Formula & Case & Functional & Remark & Result \\
\hline
O(2×1)/Mo(110) with threefold-hollow adsorption at θ_O = 0.5 & F atom (bonded to 3 Mo of the surface) of the adsorbed product of the step WF6 → WF5* + F*, surface coverage 0.89 nm⁻² & PBEsol ΔSCF on r2SCAN+rVV10 geometries & its lab check passed, but had no case like this; the product may have lower forms & core-level F 1s binding energy (from the Fermi level, calibrated to one measured line) 684.46 eV \\
isolated neutral K–V atom pair & lowest-lying state found, unrestricted orbitals & scalar-relativistic r2SCAN & - & expectation value of S² (0.5 Å apart) 0.00; expectation value of S² (0.6 Å apart) 0.00; expectation value of S² (0.7 Å apart) 0.00; expectation value of S² (0.8 Å apart) 2.01; expectation value of S² (0.9 Å apart) 2.00; expectation value of S² (1 Å apart) 6.01 \\